| crystal | space group | system | theory | remark | result |
|---|---|---|---|---|---|
| CsGaSe2 | C2/c | - | DFT (r2SCAN) | - | hole eff. mass (directional harmonic avg.) 1.532 m0; polycrystalline shear modulus in the Voigt-Reuss-Hill approximation 6.99 GPa; Hill-averaged Young's modulus 17.97 GPa; Hill-averaged Poisson ratio 0.285; polycrystalline longitudinal sound velocity 2.332 km/s |
| Rb2PdH6 | Fm-3m | +0.5% biaxial strain in the (001) plane | GW (G₀W₀@r²SCAN) | - | calculated E_gap 6.2 eV |
| Na2MoOCl5 | I4mm | - | DFT (r2SCAN) | - | V/N 26 Å³ per atom |
| C7H5NTe5 | P-1 | - | r²SCAN+D4 | doubtful: the gap is so narrow that the bands may be inverted | hole eff. mass (directional harmonic avg.) 0.818 m0 |
| HfNb2Ga4 | Immm | - | hybrid DFT (HSE06) | - | calculated E_gap 0.0 eV |
| Ti3TaC3 | Cmcm | +1.6% biaxial strain in the (010) plane | DFT (PBEsol) | - | D(E) averaged from about 0.4 eV below to about 0.4 eV above EF 0.378 states/eV per atom; E_strain 9.016 meV atom⁻¹; mean in-plane normal stress in the tension-positive convention 7.650 GPa |
| SbSe2 | C2/m | - | HSE06+D3 | - | calculated minimum direct band gap 1.365 eV |
| LiBaAgHfS4 | P-42c | - | DFT (PBEsol) | - | formation enthalpy -1.4 eV/atom |
| Au2In2Sb | P-3m1 | - | r²SCAN+D3(BJ) | doubtful | D(E) averaged from about 0.2 eV below to about 0.2 eV above EF 0.359 states/eV per atom |
| Zr4InCdC2 | P-6m2 | - | DFT (PBEsol) | - | D(E) averaged from about 0.2 eV below to about 0.2 eV above EF 0.585 states/eV per atom |
| RuCuAl4 | C2/m | +3% uniaxial strain along [100] | hybrid DFT (HSE06) | - | calculated E_gap 0.0 eV |
| PdCu5P | P4/mmm | - | PET-OMat-S (machine-learned potential) | - | bulk modulus K 132 GPa |
| Rb2LaYO4 | P2/m | - | DFT (r2SCAN) | - | bulk modulus K 79 GPa |
| ZrSnTe10 | Amm2 | at 2 GPa | MS-B86bl | - | D(E) averaged from about 0.4 eV below to about 0.4 eV above EF 0.375 states/eV per atom |
| Ta5Ag3 | C2/m | -0.8% biaxial strain in the (010) plane | DFT (r2SCAN) | - | calculated E_gap 0.0 eV |
| ThSi2-type YSi2 | I41/amd | - | HISS | - | D(E) averaged from about 0.2 eV below to about 0.2 eV above EF 0.308 states/eV per atom |